At the r2SCAN meta-GGA level, Hf$_{0.5}$Zr$_{0.5}$O$_2$ (polar orthorhombic, No. 29) doped with Ca and Nb on 6.25% and 12.5% of the cation sites respectively (stress-free, one quasi-random Hf13Zr13Nb4Ca2O64 cell, uniform polarization reversal with the polar and spacer layers swapping roles) (remark: the same calculation in r2SCAN+rVV10 missed its lab check; real films switch at far lower fields) shows an E$_c$,int from the path's maximum slope, forward direction of 9.5 MV/cm and a theoretical intrinsic coercivity from the steepest slope of the polarization-reversal path, backward of 9.1 MV/cm.

At the DFT (PBEsol) level, wurtzite AlN with Sc on 33.3% of the cation sites ((0001) film at 0% biaxial strain, one quasi-random Al32Sc16N48 cell, uniform polarization reversal through the layered hexagonal structure) (remark: the same calculation in r2SCAN+rVV10 missed its lab check; real films switch at far lower fields) shows an E$_c$,int from the path's maximum slope, forward direction of 18.9 MV/cm and a theoretical intrinsic coercivity from the steepest slope of the polarization-reversal path, backward of 18.8 MV/cm.

At the r2SCAN+rVV10 level, wurtzite AlN with Sc on 27.1% of the cation sites (stress-free, one quasi-random Al35Sc13N48 cell, uniform polarization reversal through the layered hexagonal structure) (remark: this method missed its lab check; real films switch at far lower fields) shows an E$_c$,int from the path's maximum slope, forward direction of 16.1 MV/cm and a theoretical intrinsic coercivity from the steepest slope of the polarization-reversal path, backward of 15.6 MV/cm.

At the r2SCAN+rVV10 level, Y- and F-doped o-HfO$_2$ (Pca2₁), Y on 6.25% of cation sites and F on 3.12% of anion sites (stress-free, one quasi-random Hf30Y2O62F2 cell, uniform polarization reversal with the polar and spacer layers swapping roles) (remark: this method missed its lab check; another path to the same state is lower; real films switch at far lower fields) shows an E$_c$,int from the path's maximum slope, forward direction of 17.4 MV/cm and a theoretical intrinsic coercivity from the steepest slope of the polarization-reversal path, backward of 12.7 MV/cm.

According to r2SCAN+rVV10, Ba-doped polar orthorhombic HfO$_2$ (Pca2₁) with Ba on 3.12% of cation sites and charge-compensating vacancies on 1.56% of O sites (stress-free, one quasi-random Hf31BaO63 cell, uniform polarization reversal with oxygen crossing the cation planes, through Pbcm) (remark: this method missed its lab check; real films switch at far lower fields) has an E$_c$,int from the path's maximum slope, forward direction of 19.2 MV/cm and a theoretical intrinsic coercivity from the steepest slope of the polarization-reversal path, backward of 18.1 MV/cm.

At the r2SCAN+rVV10 level, ferroelectric orthorhombic (Pca2_1) HfO$_2$ with 3.12% uncompensated oxygen vacancies (per O site) (stress-free, Hf32O62 cell, uniform polarization reversal with oxygen crossing the cation planes, through Pbcm) (remark: this method missed its lab check; real films switch at far lower fields) shows an E$_c$,int from the path's maximum slope, forward direction of 16.1 MV/cm and a theoretical intrinsic coercivity from the steepest slope of the polarization-reversal path, backward of 16.1 MV/cm.

According to r2SCAN+rVV10, In-doped wurtzite AlN with In on 16.7% of cation sites, confined to alternate (0001) planes (stress-free, Al40In8N48 cell, uniform polarization reversal through the layered hexagonal structure) (remark: this method missed its lab check; real films switch at far lower fields) has an E$_c$,int from the path's maximum slope, forward direction of 38.3 MV/cm and a theoretical intrinsic coercivity from the steepest slope of the polarization-reversal path, backward of 38.3 MV/cm.

At the DFT (PBEsol) level, wurtzite AlN with 16.7% Gd on the cation sublattice ((0001) film at -3% biaxial strain, one quasi-random Al40Gd8N48 cell, uniform polarization reversal through the layered hexagonal structure) (remark: the same calculation in r2SCAN+rVV10 missed its lab check; real films switch at far lower fields) shows an E$_c$,int from the path's maximum slope, forward direction of 61.5 MV/cm and a theoretical intrinsic coercivity from the steepest slope of the polarization-reversal path, backward of 58.1 MV/cm.

At the r2SCAN meta-GGA level, polar orthorhombic (Pca21) Hf0.5Zr0.5O2 with Mg on 3.12% of the cation sites and compensating vacancies on 1.56% of the O sites ((001) film at -1% biaxial strain, one quasi-random Zr16Hf15MgO63 cell, uniform polarization reversal through the tetragonal structure) (remark: the same calculation in r2SCAN+rVV10 missed its lab check; real films switch at far lower fields) shows an E$_c$,int from the path's maximum slope, forward direction of 11.3 MV/cm and a theoretical intrinsic coercivity from the steepest slope of the polarization-reversal path, backward of 10.7 MV/cm.

According to r2SCAN+rVV10, polar orthorhombic (Pca21) HfO2 with Pb on 3.12% of the cation sites and compensating vacancies on 1.56% of the O sites (stress-free, one quasi-random Hf31PbO63 cell, uniform polarization reversal through the tetragonal structure) (remark: this method missed its lab check; the tetragonal structure is no minimum here, so the path may pass by others; real films switch at far lower fields) has an E$_c$,int from the path's maximum slope, forward direction of 16.8 MV/cm and a theoretical intrinsic coercivity from the steepest slope of the polarization-reversal path, backward of 11.2 MV/cm.

According to DFT (PBEsol), polar orthorhombic (Pca21) ZrO$_2$ with Sn on 18.8% of the cation sites (stress-free, one quasi-random Zr26Sn6O64 cell, uniform polarization reversal with the polar and spacer layers swapping roles) (remark: the same calculation in r2SCAN+rVV10 missed its lab check; real films switch at far lower fields) has an E$_c$,int from the path's maximum slope, forward direction of 7.9 MV/cm and a theoretical intrinsic coercivity from the steepest slope of the polarization-reversal path, backward of 8.8 MV/cm.

At the r2SCAN+rVV10 level, La–Sc co-doped polar o-phase Hf$_{0.5}$Zr$_{0.5}$O$_2$ (Pca2_1) with La on 3.12% and Sc on 3.12% of cation sites, compensated by vacancies on 1.56% of O sites (stress-free, one quasi-random Hf15Zr15LaScO63 cell, uniform polarization reversal with oxygen crossing the cation planes, through Pbcm) (remark: this method missed its lab check; real films switch at far lower fields) shows an E$_c$,int from the path's maximum slope, forward direction of 16.1 MV/cm and a theoretical intrinsic coercivity from the steepest slope of the polarization-reversal path, backward of 16.4 MV/cm.

According to r2SCAN meta-GGA, polar orthorhombic (Pca21) HfO2 with Ba on 3.12% of the cation sites and compensating vacancies on 1.56% of the O sites ((111) film at 0% biaxial strain, one quasi-random Hf31BaO63 cell, uniform polarization reversal with oxygen crossing the cation planes, through Pbcm) (remark: the same calculation in r2SCAN+rVV10 missed its lab check; real films switch at far lower fields) has an E$_c$,int from the path's maximum slope, forward direction of 20.6 MV/cm and a theoretical intrinsic coercivity from the steepest slope of the polarization-reversal path, backward of 18.9 MV/cm.

At the r2SCAN meta-GGA level, Al-doped polar orthorhombic HfO$_2$ (Pca2₁) with Al on 6.25% of cation sites and charge-compensating vacancies on 1.56% of O sites ((111) film at +1% biaxial strain, one quasi-random Hf30Al2O63 cell, uniform polarization reversal through the tetragonal structure) (remark: the same calculation in r2SCAN+rVV10 missed its lab check; the tetragonal structure is distorted; real films switch at far lower fields) shows an E$_c$,int from the path's maximum slope, forward direction of 11.1 MV/cm and a theoretical intrinsic coercivity from the steepest slope of the polarization-reversal path, backward of 7.0 MV/cm.

According to r2SCAN+rVV10, polar orthorhombic (Pca21) ZrO$_2$ with Ge on 6.25% of the cation sites ((111) film at -1% biaxial strain, one quasi-random Zr30Ge2O64 cell, uniform polarization reversal with the polar and spacer layers swapping roles) (remark: this method missed its lab check; real films switch at far lower fields) has an E$_c$,int from the path's maximum slope, forward direction of 5.7 MV/cm and a theoretical intrinsic coercivity from the steepest slope of the polarization-reversal path, backward of 5.8 MV/cm.

At the r2SCAN meta-GGA level, polar orthorhombic (Pca21) Hf0.5Zr0.5O2 with N on 3.12% of the anion sites and compensating vacancies on 1.56% of the O sites (stress-free, one quasi-random Hf16Zr16O61N2 cell, uniform polarization reversal with the polar and spacer layers swapping roles) (remark: the same calculation in r2SCAN+rVV10 missed its lab check; real films switch at far lower fields) shows an E$_c$,int from the path's maximum slope, forward direction of 12.8 MV/cm and a theoretical intrinsic coercivity from the steepest slope of the polarization-reversal path, backward of 8.5 MV/cm.

At the DFT-LDA level, polar orthorhombic (Pca21) Hf0.5Zr0.5O2 with Mo on 12.5% of the cation sites and compensating vacancies on 6.25% of the cation sites (stress-free, one quasi-random Zr14Hf12Mo4O64 cell, uniform polarization reversal with oxygen crossing the cation planes, through Pbcm) (remark: the same calculation in r2SCAN+rVV10 missed its lab check; real films switch at far lower fields) shows an E$_c$,int from the path's maximum slope, forward direction of 27.8 MV/cm and a theoretical intrinsic coercivity from the steepest slope of the polarization-reversal path, backward of 27.4 MV/cm.

At the DFT-LDA level, wurtzite AlN with 4.17% Er on the cation sublattice (stress-free, one quasi-random Al46Er2N48 cell, uniform polarization reversal through the layered hexagonal structure) (remark: the same calculation in r2SCAN+rVV10 missed its lab check; real films switch at far lower fields) shows an E$_c$,int from the path's maximum slope, forward direction of 26.6 MV/cm and a theoretical intrinsic coercivity from the steepest slope of the polarization-reversal path, backward of 26.6 MV/cm.

According to r2SCAN+rVV10, HfO$_2$ (polar orthorhombic, No. 29) doped with Sc and Nb on 3.12% and 3.12% of the cation sites respectively (stress-free, one quasi-random Hf30ScNbO64 cell, uniform polarization reversal with oxygen crossing the cation planes, through Pbcm) (remark: this method missed its lab check; real films switch at far lower fields) has an E$_c$,int from the path's maximum slope, forward direction of 17.3 MV/cm and a theoretical intrinsic coercivity from the steepest slope of the polarization-reversal path, backward of 17.2 MV/cm.

At the r2SCAN meta-GGA level, Sc-doped polar orthorhombic Hf$_{0.5}$Zr$_{0.5}$O$_2$ (Pca2₁) with Sc on 6.25% of cation sites and charge-compensating vacancies on 1.56% of O sites ((111) film at -2% biaxial strain, one quasi-random Hf15Zr15Sc2O63 cell, uniform polarization reversal with the polar and spacer layers swapping roles) (remark: the same calculation in r2SCAN+rVV10 missed its lab check; real films switch at far lower fields) shows an E$_c$,int from the path's maximum slope, forward direction of 9.5 MV/cm and a theoretical intrinsic coercivity from the steepest slope of the polarization-reversal path, backward of 8.5 MV/cm.

At the r2SCAN+rVV10 level, polar orthorhombic (Pca21) ZrO$_2$ with Ti on 6.25% of the cation sites ((111) film at 0% biaxial strain, one quasi-random Zr30Ti2O64 cell, uniform polarization reversal with oxygen crossing the cation planes, through Pbcm) (remark: this method missed its lab check; real films switch at far lower fields) shows an E$_c$,int from the path's maximum slope, forward direction of 12.7 MV/cm and a theoretical intrinsic coercivity from the steepest slope of the polarization-reversal path, backward of 13.1 MV/cm.

At the r2SCAN meta-GGA level, HfO$_2$ in the polar orthorhombic Pca2_1 phase ((011) film at -2% biaxial strain, uniform polarization reversal with oxygen crossing the cation planes, through Pbcm) (remark: the same calculation in r2SCAN+rVV10 missed its lab check; real films switch at far lower fields) shows an E$_c$,int from the path's maximum slope, forward direction of 18.5 MV/cm and a theoretical intrinsic coercivity from the steepest slope of the polarization-reversal path, backward of 18.5 MV/cm.

According to r2SCAN meta-GGA, polar orthorhombic (Pca21) Hf0.5Zr0.5O2 with Ge on 3.12% of the cation sites and uncompensated vacancies on 1.56% of the O sites (stress-free, one quasi-random Zr16Hf15GeO63 cell, uniform polarization reversal with oxygen crossing the cation planes, through Pbcm) (remark: the same calculation in r2SCAN+rVV10 missed its lab check; real films switch at far lower fields) has an E$_c$,int from the path's maximum slope, forward direction of 15.4 MV/cm and a theoretical intrinsic coercivity from the steepest slope of the polarization-reversal path, backward of 15.4 MV/cm.

At the DFT-LDA level, polar orthorhombic (Pca21) ZrO2 with Sb on 6.25% of the cation sites and compensating vacancies on 1.56% of the O sites (stress-free, one quasi-random Zr30Sb2O63 cell, uniform polarization reversal with oxygen crossing the cation planes, through Pbcm) (remark: the same calculation in r2SCAN+rVV10 missed its lab check; real films switch at far lower fields) shows an E$_c$,int from the path's maximum slope, forward direction of 13.4 MV/cm and a theoretical intrinsic coercivity from the steepest slope of the polarization-reversal path, backward of 14.1 MV/cm.

According to r2SCAN meta-GGA, polar orthorhombic (Pca21) Hf$_{0.25}$Zr$_{0.75}$O$_2$ with Ce on 6.25% of the cation sites (stress-free, one quasi-random Zr23Hf7Ce2O64 cell, uniform polarization reversal with oxygen crossing the cation planes, through Pbcm) (remark: the same calculation in r2SCAN+rVV10 missed its lab check; real films switch at far lower fields) has an E$_c$,int from the path's maximum slope, forward direction of 14.9 MV/cm and a theoretical intrinsic coercivity from the steepest slope of the polarization-reversal path, backward of 14.9 MV/cm.

According to r2SCAN meta-GGA, Gd- and F-doped o-ZrO$_2$ (Pca2₁), Gd on 3.12% of cation sites and F on 1.56% of anion sites (stress-free, one quasi-random Zr31GdO63F cell, uniform polarization reversal with the polar and spacer layers swapping roles) (remark: the same calculation in r2SCAN+rVV10 missed its lab check; real films switch at far lower fields) has an E$_c$,int from the path's maximum slope, forward direction of 10.1 MV/cm and a theoretical intrinsic coercivity from the steepest slope of the polarization-reversal path, backward of 8.0 MV/cm.

At the r2SCAN meta-GGA level, Ta- and N-doped o-HfO$_2$ (Pca2₁), Ta on 12.5% of cation sites and N on 6.25% of anion sites (stress-free, one quasi-random Hf28Ta4O60N4 cell, uniform polarization reversal with the polar and spacer layers swapping roles) (remark: the same calculation in r2SCAN+rVV10 missed its lab check; real films switch at far lower fields) shows an E$_c$,int from the path's maximum slope, forward direction of 19.3 MV/cm and a theoretical intrinsic coercivity from the steepest slope of the polarization-reversal path, backward of 17.6 MV/cm.

At the r2SCAN meta-GGA level, wurtzite AlN with 16.7% Er on the cation sublattice (stress-free, one quasi-random Al40Er8N48 cell, uniform polarization reversal through the layered hexagonal structure) (remark: the same calculation in r2SCAN+rVV10 missed its lab check; real films switch at far lower fields) shows an E$_c$,int from the path's maximum slope, forward direction of 28.1 MV/cm and a theoretical intrinsic coercivity from the steepest slope of the polarization-reversal path, backward of 27.8 MV/cm.

At the r2SCAN+rVV10 level, wurtzite AlN with 33.3% Lu on the cation sublattice ((0001) film at 0% biaxial strain, one quasi-random Al32Lu16N48 cell, uniform polarization reversal through the layered hexagonal structure) (remark: this method missed its lab check; real films switch at far lower fields) shows an E$_c$,int from the path's maximum slope, forward direction of 27.8 MV/cm and a theoretical intrinsic coercivity from the steepest slope of the polarization-reversal path, backward of 27.8 MV/cm.

At the r2SCAN meta-GGA level, wurtzite Al$_{0.75}$Sc$_{0.25}$N with 8.33% Ga on the cation sublattice (stress-free, one quasi-random Al32Sc12Ga4N48 cell, uniform polarization reversal through the layered hexagonal structure) (remark: the same calculation in r2SCAN+rVV10 missed its lab check; real films switch at far lower fields) shows an E$_c$,int from the path's maximum slope, forward direction of 20.3 MV/cm and a theoretical intrinsic coercivity from the steepest slope of the polarization-reversal path, backward of 19.5 MV/cm.

At the r2SCAN+rVV10 level, wurtzite Al$_{0.67}$Sc$_{0.33}$N with 12.5% Y on the cation sublattice (stress-free, one quasi-random Al26Sc16Y6N48 cell, uniform polarization reversal through the layered hexagonal structure) (remark: this method missed its lab check; real films switch at far lower fields) shows an E$_c$,int from the path's maximum slope, forward direction of 12.5 MV/cm and a theoretical intrinsic coercivity from the steepest slope of the polarization-reversal path, backward of 12.0 MV/cm.

At the DFT (PBEsol) level, ZrO$_2$ (polar orthorhombic, No. 29) doped with Al and Ta on 6.25% and 6.25% of the cation sites respectively (stress-free, one quasi-random Zr28Al2Ta2O64 cell, uniform polarization reversal with oxygen crossing the cation planes, through Pbcm) (remark: the same calculation in r2SCAN+rVV10 missed its lab check; real films switch at far lower fields) shows an E$_c$,int from the path's maximum slope, forward direction of 14.0 MV/cm and a theoretical intrinsic coercivity from the steepest slope of the polarization-reversal path, backward of 14.4 MV/cm.